First-principles data

Pd2 Si2 Y1 in No. 139 by TASK (remark: not checked against measurements) -> spin-summed Fermi surface area 27.0 Å⁻², mean Fermi velocity v_F 7.80 ×10⁵ m/s, electronic density of states at the Fermi energy, N(E_F) 0.376 states/(eV atom)
amorphous InGaZnO4 of low density (5.53 g/cm³), Ga atom (bonded to 4 O at 1.83 to 1.91 Å), defect-free, quenched sample 7 by r²SCAN (remark: such values missed their lab check; a learned potential made the glass) -> ⁷¹Ga C_Q -18.3 MHz, η (EFG) 0.13
β-silicon nitride in No. 176, Sb at the N position, at the N site with 3 Si neighbors (average distance 1.74 Å), spin moment 1 μB in the -1 charge state and 0 μB in the -2 charge state, with the -2 charge state in a metastable structure by HISS (remark: it has rearranged away from the named sites; one charge is never the lowest (negative U); from an extrapolated curve; such barriers missed their lab check, and real ones can be far lower) -> classical hole capture barrier at charge -2 from the configuration coordinate diagram 2.36 eV
an extra Mo atom in amorphous Nb2O5, charge +4, mean over cells' lowest sites by r²SCAN (remark: a learned potential made the glass; charge or spin leaves the guest in some cells) -> q_Bader(Mo) 2.44 e, M_tot 1 μB